DFT results

## ZnGeAs2 (P-4m2), neutral Ge vacancy, Ge-rich
r²SCAN results
remark: ends as As on Ge's site beside a vacancy of As
formation energy: 1.78 eV

## BaPd2As2 (P4/mmm), neutral V_Ba, Ba-rich
r²SCAN results
formation energy: 4.35 eV

## BiZn2VO6 (P-1), neutral v_O, site 2i at 0.14 0.66 0.62, O-rich
r²SCAN results
formation energy: 4.19 eV

## Ga4SnO8 (C2/m), neutral V_O, site 4i at 0.1 0 0.68, O-rich
r²SCAN results
formation energy: 4.42 eV

## ZrGeTe (P4/nmm), neutral V_Ge, Ge-rich
r²SCAN results
formation energy: 1.81 eV

## La2Cu2O5 (Pbam), neutral V_Cu, Cu-rich
r²SCAN results
formation energy: 1.72 eV

## pyrite-type PtAs2, neutral V_As, As-rich
r²SCAN results
formation energy: 3.48 eV

## ordered Ga0.75Al0.25Sb (P-43m), neutral V_Ga, Ga-rich
r2SCAN+rVV10 results
formation energy: 2.38 eV

## Ba8RhPd5 (I-4), neutral V_Rh, Rh-rich
r²SCAN results
formation energy: 0.11 eV

## C8H8CdN6S2 (P21/c), neutral N vacancy, site 4e at 0.12 0.17 0.44, N-rich
r2SCAN+rVV10 results
formation energy: 3.28 eV

## tau7-Fe2Al3Si3, neutral V_Fe, site 4e at 0.17 0.12 0.23, Fe-rich
r²SCAN results
formation energy: 2.04 eV

## CsCl-type IrGa (Pm-3m), neutral V_Ga, Ga-rich
r²SCAN results
formation energy: 0.09 eV

## NiO (Fm-3m), neutral O vacancy, O-rich
r2SCAN+U results
formation energy: 4.64 eV

## Nb4GaC2P (P-6m2), neutral V_C, C-rich
r²SCAN results
formation energy: 1.87 eV

## Sc3SeS3 (I4132), neutral V_Se, Se-rich
r²SCAN results
formation energy: 4.26 eV

## B6Sb (R-3m), neutral V_B, site 18h at 0.14 0.86 0.53, B-rich
r²SCAN results
formation energy: 4.00 eV

## SrSnS3 (Pnma), neutral S vacancy, site 4c at 0.35 0.25 0.5, S-rich
r²SCAN results
formation energy: 1.93 eV

## La2Au4Ga3Al (P-4m2), neutral V_Au, site 1a at 0 0 0, Au-rich
r²SCAN results
formation energy: 1.33 eV

## Zr3AlN (Cmcm), neutral N vacancy, N-rich
r²SCAN results
formation energy: 4.86 eV

## LaZnGa (P63/mmc), neutral V_La, La-rich
r²SCAN results
remark: Another defect let the crystal relax to a form that is 20 meV per atom lower, so the crystal is unstable at 0 K, and these numbers are for the undistorted form
formation energy: 3.16 eV

## WO(P2O7) (C2/m), neutral V_O, site 4i at 0.24 0 0.88, O-rich
r2SCAN+rVV10 results
formation energy: 3.62 eV

## BiPtSe (P213), neutral Pt vacancy, Pt-rich
r²SCAN results
formation energy: 0.49 eV

## V4SiC2 (Cmcm), neutral v_C, C-rich
r²SCAN results
formation energy: 1.78 eV

## HfGe2 (Cmcm), neutral V_Hf, Hf-rich
r²SCAN results
formation energy: 2.26 eV